Simulation summary

sp²-bonded amorphous BN, reaction B-N + H2S → B-SH + H-N of one molecule with one B-N bond, minimum from a search over such bonds by rev-vdW-DF2 on r²SCAN+rVV10 geometries (remark: barely checked against measurements; the glass is a bond-switching model; probably about 0.2 eV too low, to judge by coupled cluster on molecules) => energy of the activated complex relative to the free gas and the bare glass -0.10 eV
amorphous phase of GeSe₂, reaction Ge-Se + HBr → Ge-Br + H-Se of one molecule with one Ge-Se bond, single site chosen for a low-energy product: bond length 2.44 Å, Ge under attack with 2 Se neighbors, departing Se with 2 Ge neighbors and a bond angle of 94° by r²SCAN on r²SCAN+rVV10 geometries (remark: barely checked against measurements; a learned potential made the glass; probably about 0.2 eV too low, to judge by coupled cluster on molecules; leaves out any barrier to the bond's final parting) => energy of the activated complex relative to the free gas and the bare glass 0.58 eV, reaction barrier measured from the molecule's most stable state beside the bond 0.37 eV
amorphous phase of HfSiO₄, reaction Hf-O + HBr → Hf-Br + H-O of one molecule with one Hf-O bond, reaction at one typical 2.11 Å bond, where the attacked Hf has 6 O ligands and the departing O binds 1 Si and 2 Hf at 92° and 135° to that bond by PBE0-D3(BJ) on r²SCAN+rVV10 geometries (remark: barely checked against measurements; a learned potential made the glass; probably about 0.2 eV too low, to judge by coupled cluster on molecules; the search is unsure in glasses with a metal; the attacked bond doesn't fully break) => energy of the activated complex relative to the free gas and the bare glass 1.47 eV
amorphous phase of GeS₂, reaction Ge-S + H2S → Ge-SH + H-S of one molecule with one Ge-S bond, one typical bond, r = 2.22 Å, θ(Ge–S–Ge) = 106°, nearest neighbors of attacked Ge: 4 S, of leaving S: 2 Ge by rev-vdW-DF2 on r²SCAN+rVV10 geometries (remark: barely checked against measurements; a learned potential made the glass; probably about 0.2 eV too low, to judge by coupled cluster on molecules) => energy of the activated complex relative to the free gas and the bare glass 0.91 eV, reaction barrier measured from the molecule's most stable state beside the bond 1.31 eV
organosilica glass (SiCOH) with Si:CH3 = 3:1 (model composition Si₃₀C₁₀O₅₅H₃₀), reaction Si-CH3 + CH3OH → Si-OCH3 + CH4 of one molecule with one Si-CH3 bond, 1.83 Å bond selected for a low-energy activated complex, first shell of 3 O and 1 C for the attacked Si, 3 H and 1 Si for the leaving C, Si–C–neighbor angles 108°, 112°, 113° by r²SCAN on r²SCAN+rVV10 geometries (remark: barely checked against measurements; the glass is a bond-switching model; probably about 0.2 eV too low, to judge by coupled cluster on molecules) => energy of the activated complex relative to the free gas and the bare glass 1.68 eV, reaction barrier measured from the molecule's most stable state beside the bond 1.91 eV
porous organosilicate glass (SiCOH) with two methyl groups to three Si (modelled as Si27C18O45H54), reaction Si-CH3 + H2S → Si-SH + CH4 of one molecule with one Si-CH3 bond, at one 1.84 Å bond picked as typical, with the attacked Si bonded to 3 O and 1 C, and the leaving C to 3 H and 1 Si at angles of 110°, 111° and 111° to the bond by r²SCAN on r²SCAN+rVV10 geometries (remark: barely checked against measurements; the glass is a bond-switching model; probably about 0.2 eV too low, to judge by coupled cluster on molecules) => energy of the activated complex relative to the free gas and the bare glass 2.42 eV, reaction barrier measured from the molecule's most stable state beside the bond 2.61 eV
densified amorphous SiO₂ network, reaction Si-O + H2 → Si-H + H-O of one molecule with one Si-O bond, minimum from a search over such bonds by r²SCAN on r²SCAN+rVV10 geometries (remark: barely checked against measurements; the glass is a bond-switching model; probably about 0.2 eV too low, to judge by coupled cluster on molecules) => energy of the activated complex relative to the free gas and the bare glass 1.82 eV
SiOCN (amorphous, 11 at% H, model formula Si₄₀O₄₀N₁₈C₁₀H₁₄), reaction Si-C + H2S → Si-SH + H-C of one molecule with one Si-C bond, one 1.98 Å Si–C bond selected for low transition-state and low product energies, attacked Si with 2 O, 1 N and 1 C neighbours, leaving C with 2 H and 2 Si neighbours at 97°, 109° and 140° to the bond by rev-vdW-DF2 on r²SCAN+rVV10 geometries (remark: barely checked against measurements; the glass is a bond-switching model; probably about 0.2 eV too low, to judge by coupled cluster on molecules; includes a lasting rearrangement of the glass) => energy of the activated complex relative to the free gas and the bare glass 1.32 eV
borosilicate glass (Si₃₀B₈O₇₂ model, Si:B = 15:4), reaction B-O + HCl → B-Cl + H-O of one molecule with one B-O bond, mean of representative bonds, n = 3 by r²SCAN+rVV10 (remark: barely checked against measurements; the glass is a bond-switching model; probably about 0.2 eV too low, to judge by coupled cluster on molecules; at some sites the attacked bond doesn't fully break) => energy of the activated complex relative to the free gas and the bare glass 0.86 eV, reaction barrier measured from the molecule's most stable state beside the bond 1.06 eV
Si₄₆N₃₂C₂₆H₂₈ model of a-SiCN:H at 21 at% H, reaction Si-N + HCl → Si-Cl + H-N of one molecule with one Si-N bond, at one 1.71 Å bond picked for a low transition state and as typical, with the attacked Si bonded to 1 H and 3 N, and the leaving N to 1 H and 2 Si at angles of 92° and 131° to the bond by rev-vdW-DF2 on r²SCAN+rVV10 geometries (remark: barely checked against measurements; the glass is a bond-switching model; this glass's gap and easiest reactions may be those of defects; probably about 0.2 eV too low, to judge by coupled cluster on molecules; the highest of 2 saddles; the attacked bond doesn't fully break) => energy of the activated complex relative to the free gas and the bare glass -0.39 eV, reaction barrier measured from the molecule's most stable state beside the bond 0.20 eV
amorphous Si₃N₄ substrate covered with NH₂ at 4.3 per nm² and NH at 4.3 per nm², etch step (*N)3SiF + HCl(g) → (*N)2SiClF + *NH (HCl breaking the Si-N back bond), site: Si, initial bonds: F 1.61 Å, N 1.74 Å, N 1.74 Å, N 1.75 Å, bond broken: 1.74 Å, cell area: 1.16 nm² by HSE06-D3(BJ)//r²SCAN+rVV10 with a ωB97M-V cluster correction (remark: r2SCAN+rVV10 missed its lab check on barriers; a higher saddle may lie on the way; its edge-sharing tetrahedra may be unusually reactive; one patch of a glass that a learned potential made; one site of one small amorphous model; the saddle covers only a later part of the step; the surface is metastable, as it has a lower form) => transition state energy E_TS referenced to the free reactants 1.32 eV
amorphous phase of HfAl₂O₅, reaction Hf-O + H2 → Hf-H + H-O of one molecule with one Hf-O bond, reaction at one typical 2 Å bond, where the attacked Hf has 7 O ligands and the departing O binds 1 Al and 2 Hf at 103° and 121° to that bond by PBE0-D3(BJ) on r²SCAN+rVV10 geometries (remark: barely checked against measurements; a learned potential made the glass; probably about 0.2 eV too low, to judge by coupled cluster on molecules; the search is unsure in glasses with a metal; the attacked bond doesn't fully break) => energy of the activated complex relative to the free gas and the bare glass 2.08 eV
Ge(100)-(2×1), with one H on each dimer atom, etch step (*Ge)GeBr3 + Br(g) → *Ge• + GeBr4(g) (Br• breaking the last Ge-Ge back bond; once the site has reacted with 2 HBr), 1.28 nm² cell by rev-vdW-DF2//r²SCAN+rVV10 (remark: r2SCAN+rVV10 missed its lab check on barriers; a barrierless path may exist; its electronic state is in doubt; semilocal DFT tends to lower or remove radicals' barriers; without the halogen atom's spin-orbit coupling) => apparent activation barrier relative to the separated reactants -0.86 eV
amorphous GeSe, reaction Ge-Se + CH3OH → Ge-OCH3 + H-Se of one molecule with one Ge-Se bond, lowest found in a search over such bonds by r²SCAN on r²SCAN+rVV10 geometries (remark: barely checked against measurements; a learned potential made the glass; probably about 0.2 eV too low, to judge by coupled cluster on molecules; a higher saddle may lie on the way) => energy of the activated complex relative to the free gas and the bare glass 0.90 eV
Si(100)-2×1 with the dangling bond of every dimer atom saturated by one H, etch step (*Si)2(*SiH)SiH + Br(g) → (*Si)2(*SiH)Si• + HBr(g) (Br• taking H), simulation box with 1.18 nm² in-plane area by HSE06-D3(BJ)//r²SCAN+rVV10 (remark: this method missed its lab check on barriers; a barrierless path may exist; a lower path may exist; semilocal DFT tends to lower or remove radicals' barriers; the saddle may be that of another motion; without the halogen atom's spin-orbit coupling) => transition state energy E_TS referenced to the free reactants -0.84 eV
amorphous phase of SnO₂, reaction Sn-O + NH3 → Sn-NH2 + H-O of one molecule with one Sn-O bond, for one representative 2.07 Å Sn–O bond, attacked Sn coordinated by 5 O, leaving O by 3 Sn, at 113° and 128° to the breaking bond by rev-vdW-DF2 on r²SCAN+rVV10 geometries (remark: barely checked against measurements; a learned potential made the glass; other bonds change too; probably about 0.2 eV too low, to judge by coupled cluster on molecules; the search is unsure in glasses with a metal; the attacked bond doesn't fully break; includes a lasting rearrangement of the glass) => energy of the activated complex relative to the free gas and the bare glass 3.53 eV